Simulation summary

| crystal | symmetry | theory | remark | result |
|---|---|---|---|---|
| orthorhombic YCrTiO5 | Pbam, #55 | r2SCAN+U | - | ratio of bulk to shear moduli (K/G) 2.13; longitudinal speed of sound 7.63 km s⁻¹; transverse sound velocity 4.10 km s⁻¹; Debye velocity 4.57 km s⁻¹; TD 606 K; minimum lattice contribution to the thermal conductivity 1.7 W/(m K) |
| triclinic LaBO3 (lanthanum borate) | P-1, #2 | r²SCAN | - | B0 98 GPa |
| orthorhombic FeAs2 (iron diarsenide) | Pnnm, #58 | r2SCAN shifted to the HSE06 gap | - | computed absorption onset relative to the band gap 0.43 eV; lowest photon energy with direct absorption coefficient α_dir ≥ 10 μm⁻¹ 2.07 eV; direct contribution to the absorption coefficient at 589 nm 13 per μm; theoretical maximum power conversion efficiency of a 0.5 μm thick solar cell from direct absorption 19.4 % |
| tetragonal YAgGa3 | I4mm, #107 | r²SCAN | - | mean Bader charge on yttrium atoms 1.68 e; mean Bader charge on silver atoms -0.88 e; mean Bader charge on gallium atoms -0.27 e |
| monoclinic Nb2GaAl | P21/m, #11 | r²SCAN | - | magnitude of e²qQ/h at the Al site 2.24 MHz; maximum aluminum nuclear quadrupole resonance (NQR) frequency 0.639 MHz |
| triclinic C14H14Br2O2Se | P-1, #2 | r2SCAN+rVV10 shifted to the HSE06 gap | - | refractive index at 589 nm for light polarized at 34° to a 1.93; real part of the refractive index at 589 nm with the electric field 44° off the b axis 2.07; real part of the refractive index at 589 nm with the electric field 47° off the b axis 2.33 |
| Hg(ClO3)(OH) | Pbcm | r2SCAN+rVV10 | - | C11 55.1 GPa; C12 37.8 GPa; C13 28.7 GPa; C22 45.8 GPa; C23 23.3 GPa; C33 61.3 GPa |
| rhombohedral Th3Au4 | R-3, #148 | r²SCAN | - | 450 nm reflectance 50 %; 550 nm reflectance 61 %; 633 nm reflectance 63 %; 650 nm reflectance 64 % |
| orthorhombic GdZn2 | Imma, #74 | r²SCAN | - | ratio of absorption cross-section to particle volume for a small sphere suspended in water at wavelengths of 400 to 700 nm 23 μm²/μm³; ratio of absorption cross-section to particle volume for a small sphere suspended in water at wavelengths of 700 to 1350 nm 5.9 μm²/μm³ |
| trigonal KDyMgBr6 | P-31c, #163 | r2SCAN+rVV10 | 4f levels left out | formation energy relative to the convex hull 23 meV atom⁻¹; ρ 3.92 g cm⁻³ |
| orthorhombic Sr2Ca5Sn3N2 | Cmmm, #65 | r²SCAN | - | shortest Ca–N distance 2.44 angstrom; shortest Sr–N distance 2.45 angstrom; nearest-neighbour spacing d(Sn–Sn) 3.18 angstrom; shortest Ca–Sn distance 3.32 angstrom |
| tetragonal AgPbOBr | P4/nmm, #129 | r2SCAN+rVV10 | - | slope of Eg versus pressure -1.8 meV/GPa; computed dE_g/d ln V 0.03 eV; computed direct band gap deformation potential ∂Eg,dir/∂ln V 0.03 eV; bulk modulus (K) 16.3 GPa |
| monoclinic CeRuSn | C2/m, #12 | r²SCAN | - | λ at the reflectance dip 420 nm; R_min at the reflectivity dip 43 % |
| triclinic Au(AsF6)2 | P-1, #2 | r2SCAN+rVV10 | - | mean atomic spin moment of gold including its induced spin density 1 μ_B |
| orthorhombic SnAs3 | Pmm2, #25 | r²SCAN | - | Vzz(Sn) 6.45 ×10²¹ V/m²; Sn quadrupolar asymmetry parameter ηQ 0.05 |
| K2NaMgF6 | Fm-3m | r²SCAN | - | 450 nm reflectance 1 %; 550 nm reflectance 0.0 %; 633 nm reflectance 0.0 %; 650 nm reflectance 1 % |